Computed values

* c-BN, nickel at the boron position, charge -1, spin 1, about Cs symmetry, nucleus: B with 4 N at 1.50 to 1.59 Å, 2.54 Å from the atom with the most spin, mean of 2 alike: PBEsol on HSE06 geometries isotropic ¹¹B hyperfine coupling a 2.85 MHz, axial ¹¹B hyperfine coupling b (A∥ = a + 2b) 1.10 MHz, quadrupole coupling eQVzz/h of ¹¹B -0.59 MHz, net spin on the atom (in its Voronoi cell) 0.010 electrons